{"compound": "V2HfTa2C5", "space_group": "Immm", "system": "-1.6% biaxial strain in the (010) plane", "method": "PBEsol", "energy difference ΔE with respect to the unstrained lattice [meV atom⁻¹]": 14.34, "avg. in-plane stress (+ = tension) [GPa]": -13.61}
{"compound": "Li2CdSiTe4", "space_group": "I-4", "system": "+2.25% shear strain between [100] and [001]", "method": "HSE06", "remark": "doubtful: it includes the strain energy of another functional's geometry", "energy difference ΔE with respect to the unstrained lattice [meV atom⁻¹]": 0.849}
{"compound": "GST124 (GeSb2Te4)", "system": "sheet, -0.75% biaxial strain in its plane", "method": "PBE", "energy difference ΔE with respect to the unstrained lattice [meV atom⁻¹]": 1.063, "mean in-plane stress (σ_xx + σ_yy)/2 (negative in compression) [N/m]": -0.842}
{"compound": "CaCH2O3Cl", "space_group": "C2/m", "system": "-1.5% biaxial strain in the (001) plane, other dimensions held", "method": "PET-OMat-S+D3(BJ) (machine-learned potential)", "energy difference ΔE with respect to the unstrained lattice [meV atom⁻¹]": 2.857, "avg. in-plane stress (+ = tension) [GPa]": -2.719}
{"compound": "beta-silver bismuth selenide", "system": "+2.4% biaxial strain in the (11-20) plane", "method": "PBEsol", "energy difference ΔE with respect to the unstrained lattice [meV atom⁻¹]": 7.778, "avg. in-plane stress (+ = tension) [GPa]": 2.056}
{"compound": "CoAg2Al5", "space_group": "P-3m1", "system": "+1.6% uniaxial strain along [0001], other dimensions held", "method": "EAM (force field)", "remark": "doubtful: it relaxed to a cell whose proportions differ from the given one's by over 8%", "energy difference ΔE with respect to the unstrained lattice [meV atom⁻¹]": 1.422, "axial stress under uniaxial loading (tensile positive) [GPa]": 1.752}
{"compound": "ScLaBiFeO6", "space_group": "R3", "system": "+1.5% uniaxial strain along [0001], other dimensions held", "method": "SevenNet-l3i5 (machine-learned potential)", "remark": "not the ground state", "energy difference ΔE with respect to the unstrained lattice [meV atom⁻¹]": 1.147, "axial stress under uniaxial loading (tensile positive) [GPa]": 1.817}
{"compound": "InGaAl2O6", "space_group": "R3", "system": "+1% uniaxial strain along [0001]", "method": "r2SCAN+D3(BJ)", "energy difference ΔE with respect to the unstrained lattice [meV atom⁻¹]": 0.940, "axial stress under uniaxial loading (tensile positive) [GPa]": 3.115}
{"compound": "Pb2TiSnO6", "space_group": "Pmm2", "system": "-0.75% biaxial strain in the (100) plane", "method": "MACE-MPA-0 (machine-learned potential)", "energy difference ΔE with respect to the unstrained lattice [meV atom⁻¹]": 0.915, "avg. in-plane stress (+ = tension) [GPa]": -1.437}
{"compound": "YIn2Al2N5", "space_group": "Cm", "system": "-1% uniaxial strain along [010]", "method": "CHGNet 0.3.0+D3(BJ) (machine-learned potential)", "energy difference ΔE with respect to the unstrained lattice [meV atom⁻¹]": 0.364, "axial stress under uniaxial loading (tensile positive) [GPa]": -0.954}
{"compound": "aluminum iodide (AlI3)", "system": "sheet, +1% biaxial strain in its plane", "method": "r2SCAN", "energy difference ΔE with respect to the unstrained lattice [meV atom⁻¹]": 1.261, "mean in-plane stress (σ_xx + σ_yy)/2 (negative in compression) [N/m]": 0.385}
{"compound": "Ba2SnTiO6", "space_group": "Fm-3m", "system": "-2% uniaxial strain along [001]", "method": "PBEsol", "energy difference ΔE with respect to the unstrained lattice [meV atom⁻¹]": 4.466, "axial stress under uniaxial loading (tensile positive) [GPa]": -5.298}
{"compound": "WSeTe", "system": "sheet, +0.8% biaxial strain in its plane", "method": "Stillinger-Weber (force field)", "energy difference ΔE with respect to the unstrained lattice [meV atom⁻¹]": 1.677, "mean in-plane stress (σ_xx + σ_yy)/2 (negative in compression) [N/m]": 0.980}
{"compound": "hexagonal FeTe", "space_group": "P63/mmc", "system": "+1% uniaxial strain along [0001], other dimensions held", "method": "LDA", "remark": "doubtful", "energy difference ΔE with respect to the unstrained lattice [meV atom⁻¹]": 1.291, "axial stress under uniaxial loading (tensile positive) [GPa]": 1.662}
{"compound": "HfSn2", "space_group": "P6222", "system": "+1.2% biaxial strain in the (0001) plane", "method": "PET-OMat-S (machine-learned potential)", "energy difference ΔE with respect to the unstrained lattice [meV atom⁻¹]": 2.914, "avg. in-plane stress (+ = tension) [GPa]": 1.642}
{"compound": "CsAuCuCl3", "space_group": "Ama2", "system": "+1.6% uniaxial strain along [100]", "method": "PBE", "energy difference ΔE with respect to the unstrained lattice [meV atom⁻¹]": 0.321, "axial stress under uniaxial loading (tensile positive) [GPa]": 0.197}
{"compound": "MgNiCr4O8", "space_group": "F-43m", "system": "+1.2% biaxial strain in the (111) plane", "method": "PET-OMat-S (machine-learned potential)", "energy difference ΔE with respect to the unstrained lattice [meV atom⁻¹]": 3.032, "avg. in-plane stress (+ = tension) [GPa]": 3.649}
{"compound": "Sn5S3Se7", "space_group": "P3m1", "system": "+1.5% biaxial strain in the (0001) plane", "method": "LDA", "energy difference ΔE with respect to the unstrained lattice [meV atom⁻¹]": 3.961, "avg. in-plane stress (+ = tension) [GPa]": 1.734}
{"compound": "In8Te3Se3S2", "space_group": "P3m1", "system": "+2.4% shear strain between [11-20] and [0001]", "method": "PET-MAD-S 1.6+D3(BJ) (machine-learned potential)", "energy difference ΔE with respect to the unstrained lattice [meV atom⁻¹]": 0.463, "τ_shear [GPa]": 0.209}
{"compound": "CdMg2ZnO4", "space_group": "Pm", "system": "+3.38% shear strain between [010] and [001]", "method": "MACE-MPA-0 (machine-learned potential)", "energy difference ΔE with respect to the unstrained lattice [meV atom⁻¹]": 1.448, "τ_shear [GPa]": 1.040}
{"compound": "Sc2Nb2CN3", "space_group": "R-3m", "system": "-2% biaxial strain in the (0001) plane", "method": "PET-MAD-S 1.6 (machine-learned potential)", "energy difference ΔE with respect to the unstrained lattice [meV atom⁻¹]": 13.14, "avg. in-plane stress (+ = tension) [GPa]": -9.258}
{"compound": "Cd6S3Se2Te", "space_group": "Cm", "system": "-1% uniaxial strain along [100]", "method": "Stillinger-Weber (force field)", "energy difference ΔE with respect to the unstrained lattice [meV atom⁻¹]": 0.687, "axial stress under uniaxial loading (tensile positive) [GPa]": -0.829}
{"compound": "Mo2S3Se", "space_group": "P3m1", "system": "+1% uniaxial strain along [11-20]", "method": "PBE+D3(BJ)", "energy difference ΔE with respect to the unstrained lattice [meV atom⁻¹]": 1.038, "axial stress under uniaxial loading (tensile positive) [GPa]": 1.986}
{"compound": "monoclinic InGaO3", "space_group": "C2/m", "system": "-1.5% uniaxial strain along [010]", "method": "PBEsol", "energy difference ΔE with respect to the unstrained lattice [meV atom⁻¹]": 1.930, "axial stress under uniaxial loading (tensile positive) [GPa]": -3.361}
{"compound": "MnFeGa2F10", "space_group": "C2/m", "system": "-1.5% biaxial strain in the (001) plane", "method": "MACE-MPA-0 (machine-learned potential)", "energy difference ΔE with respect to the unstrained lattice [meV atom⁻¹]": 2.455, "avg. in-plane stress (+ = tension) [GPa]": -1.996}
{"compound": "Si2GeO6", "space_group": "C222", "system": "+3% biaxial strain in the (100) plane, other dimensions held", "method": "PBEsol", "energy difference ΔE with respect to the unstrained lattice [meV atom⁻¹]": 19.77, "avg. in-plane stress (+ = tension) [GPa]": 7.086}
{"compound": "33R-silicon carbide", "system": "+0.8% uniaxial strain along [0001]", "method": "PET-OMAD-S+D3(BJ) (machine-learned potential)", "energy difference ΔE with respect to the unstrained lattice [meV atom⁻¹]": 1.090, "axial stress under uniaxial loading (tensile positive) [GPa]": 4.206}
{"compound": "CuSbS2", "space_group": "Pnma", "system": "+1.8% shear strain between [100] and [001]", "method": "PET-MAD-S 1.6 (machine-learned potential)", "energy difference ΔE with respect to the unstrained lattice [meV atom⁻¹]": 0.412, "τ_shear [GPa]": 0.371}
{"compound": "TaNbCo4", "space_group": "R-3m", "system": "+4.5% biaxial strain in the (0001) plane, other dimensions held", "method": "PBEsol", "remark": "doubtful", "energy difference ΔE with respect to the unstrained lattice [meV atom⁻¹]": 81.41}
{"compound": "α-quartz silica", "space_group": "P3_221", "system": "+1% biaxial strain in the (0001) plane", "method": "PET-OMat-S (machine-learned potential)", "energy difference ΔE with respect to the unstrained lattice [meV atom⁻¹]": 0.725, "avg. in-plane stress (+ = tension) [GPa]": 0.874}
{"compound": "Ga4Al4N7P", "space_group": "Cm", "system": "+2.4% biaxial strain in the (010) plane", "method": "PBEsol", "energy difference ΔE with respect to the unstrained lattice [meV atom⁻¹]": 14.31, "avg. in-plane stress (+ = tension) [GPa]": 7.856}
{"compound": "CuAlNBr", "space_group": "I2_12_12_1", "system": "-1.6% biaxial strain in the (001) plane", "method": "PBEsol", "energy difference ΔE with respect to the unstrained lattice [meV atom⁻¹]": 5.247, "avg. in-plane stress (+ = tension) [GPa]": -3.245}